DFT results

ZrTi3In2N2 in P3m1 by r²SCAN => calculated band gap Eg 0.00 eV
Li2MnGeO4 in Pmn21 by HSE06 => calculated band gap Eg 3.98 eV
Cu13MnSn3S16 in P-43n by HSE06 => calculated band gap Eg 0.00 eV
LaRuGa4 in Cmcm by r²SCAN => calculated band gap Eg 0.00 eV
Rb2MnTe2 in Ibam by HSE06 => calculated band gap Eg 3.15 eV
Pt2PoO4 in I41/a by HSE06 => calculated band gap Eg 0.62 eV
TlPdScCl6 in P312 by HSE06 => calculated band gap Eg 2.39 eV
BaRuO4Br in C2/m by HSE06 => calculated band gap Eg 0.90 eV
Ni9IrZn2 in P4/mmm by r²SCAN => calculated band gap Eg 0.00 eV
AlSCl in C2/m by HSE06 => calculated band gap Eg 4.89 eV
BaSi2S5 in Fd-3m by HSE06 => calculated band gap Eg 3.69 eV
Na3BrCl2 in P-3m1 by HSE06 => calculated band gap Eg 5.53 eV
Cu3RuF8 in C2 by HSE06 => calculated band gap Eg 0.06 eV
C18H32N8O6PtS4 in P-1 by r2SCAN+rVV10 => calculated band gap Eg 1.51 eV
Ti4CuGa5 in P4/m by r²SCAN => calculated band gap Eg 0.00 eV
Sb2OF8 in C2/m by HSE06 => calculated band gap Eg 4.30 eV